Computed values

PET-OMat-S (machine-learned potential) predicts that the (001) surface plane of tetragonal MoO2 (4.7 Å slab) (remark: doubtful: the cells may differ in a second way, such as a distortion that only some of them made, so their differences needn't come from the stated change) has a surface formation energy of 2.03 J/m^2.
r2SCAN+D3(BJ)+SOC predicts that a neutral Pd vacancy (site 1 of 3) in PtPd5Si3 in Amm2 (36-atom cell) has a mean density of states in a window of roughly ±0.4 eV centred on EF of 0.220 states/eV per atom.
DFT-PBE predicts that a carbon-on-nitrogen substitution (CN) (next to 2 Ge and 1 Si) in ordered Ge1.5Si1.5N4 in R3 (1-in-16 replacement) has a total spin moment per cell of 1 μ_B and a maximum spin magnetic moment on a single atom of 0.819 μ_B.
DFT (r2SCAN) predicts that a tin-on-bismuth substitution (SnBi) in a sheet of Bi2MnTe4 (with 25% tin) (remark: doubtful) has a work function of 4.95 eV.
DFT-PBEsol predicts that MnAs in Pnma has a formation enthalpy of -0.31 eV per atom. Experimentally, MnAs (P63/mmc) has a formation enthalpy of -59 kJ/mol (single crystal, 298.15 K).
DFT-PBE gives a germanium-on-aluminum substitution (GeAl) in AlSb in P3m1 (1-in-18 replacement) (remark: doubtful) a substitution energy E_sub of 1.00 eV.
PBE+D4 predicts that trigonal Te has a theoretical energy gap between occupied and unoccupied states of 0.192 eV.
DFT-PBEsol predicts that Zn9Te8Cl in R3m (distant dopant pair) (remark: doubtful) has a pair interaction energy (negative = attractive) of 0.131 eV.
WC gives the (110) surface of zinc-blende GaAs in F-43m (12.1 Å film) (remark: doubtful: it includes the strain energy of another functional's geometry) a surface formation energy of 0.68 J/m^2. In the lab, it shows a surface energy of 0.76 J/m² (single crystal, (110) face, double cantilever beam).
HSE06@PBE predicts that a neutral interstitial oxygen atom (O_i) in Tl3Br2I in P-6m2 (24-atom supercell) has a theoretical widest band gap in the vicinity of the Fermi level of 2.630 eV and a theoretical energy gap between occupied and unoccupied states of 2.630 eV.
HSE06@PBE predicts that the (001) surface plane of ordered Sn0.5Ge0.5O2 in I41/a (8.2 Å slab) has a theoretical band gap of 2.60 eV.
DFT-PBE predicts that the (010) surface plane of NiCoGeSi in P21/m (6.5 Å slab) has a surface formation energy of 1.75 J/m^2.
PET-OMat-S+D3(BJ) (machine-learned potential) gives neutral antisite selenium on the sulfur sublattice (SeS) (site 6 of 7) in Mo2W2S7Se in Pm (24-atom simulation cell, with respect to the elemental phases) a defect formation energy of 0.55 eV.
DFT-PBEsol gives a neutral In vacancy (site 3 of 4) in Sc3In4GaBAl3N12 in P3 (24-atom cell, from the pure elements) a defect formation energy of 6.19 eV.
DFT (r2SCAN) predicts that Pb substituting for Al in MgScAlO4 in R3m (1 in 4) (remark: doubtful: it includes the strain energy of another functional's geometry) has a substitution energy E_sub of 8.01 eV.
SevenNet-l3i5 (machine-learned potential) gives In4AlGaP2As4 in P1 a volume per atom of 26.5 Å³ per atom.
RPBE gives MgCuFeMo in P4mm a net magnetization of 0.60 μB/atom.
DFT-PBEsol predicts that the (010) surface plane of ordered Zr0.5Ti0.5Si in Pmn21 (13.5 Å slab) has a mean density of states in a window of roughly ±0.2 eV centred on EF of 0.538 states/eV per atom.
HSE06@PBE gives MgSiO3 in C2/m a theoretical widest band gap in the vicinity of the Fermi level of 6.572 eV and a theoretical energy gap between occupied and unoccupied states of 6.572 eV. When MgSiO3 (enstatite, Pbca) is measured, the band gap is 8.8 eV (300 K, normal-incidence specular reflectance).
PBE+D3(BJ) predicts that a free-standing 2D crystal of ZrS2 in P-3m1 (3L) has a theoretical minimum direct band gap of 1.627 eV.
DFT (LDA) gives a free-standing 2D crystal of NbS2 in P63/mmc (2L) a work function of 6.35 eV.
DFT (r2SCAN) predicts that S substituting for I in BiTeI in P63mc (1 in 8) (remark: doubtful: the moment doesn't fit the electron count, so bands are partly filled on this k-mesh) has a total spin moment per cell of 0.889 μ_B and a maximum spin magnetic moment on a single atom of 0.229 μ_B.
DFT-PBE gives the (10-10) surface of NiAs-type RhBi in P63/mmc (7.2 Å film) a work function of 4.20 eV.
DFT-PBEsol predicts that the (110) surface plane of ordered Mg0.5Zn0.5O in P4/mmm (4.2 Å slab) has an IP of 4.63 eV.
revTPSS gives the (001) surface of CaCl2-type CaBr2 in Pnnm (10.8 Å film) an IP of 6.52 eV.
DFT-PBEsol predicts that the (001) surface of MnFeAl2Sn2 in P-4m2 (17.9 Å film) has a mean density of states in a window of roughly ±0.2 eV centred on EF of 0.704 states/eV per atom, a spin polarisation of the electronic states near the Fermi level of -55.56 % and a maximum spin magnetic moment on a single atom of 2.158 μ_B.
DFT-PBEsol gives the (110) surface of TiTaO4 in I41md (7.1 Å film) a ⟨dNN⟩ of 1.901 Å, a distance between the top and bottom atomic planes of the slab of 6.694 Å and a smallest interatomic separation of 1.833 Å.
DFT-PBE predicts that SnGe3Si2N8 in Pm has a unit cell dimension a of 8.042 Å, a length of lattice vector b of 3.097 Å and a lattice constant c of 8.140 Å.
DFT-PBE predicts that defect chalcopyrite Ga2CdSe4 has a static relative permittivity of 11.1. Experimentally, Ga2CdSe4 (I-4) has a static permittivity of 9.7 (in the basal plane).
HSE06@PBE predicts that the (11-20) surface plane of Pb3SSe2 in P-3m1 (8.7 Å slab) has an IP of 5.19 eV.
MACE-MPA-0 (machine-learned potential) gives a neutral sulfur vacancy (VS) in ordered MgS0.5Se0.5 in I-4m2 (32-atom simulation cell, with respect to the elemental phases) a defect formation energy of 4.61 eV.
DFT (r2SCAN) predicts that the (110) surface plane of beta′-CdAg (9.4 Å slab) has a work function of 4.34 eV.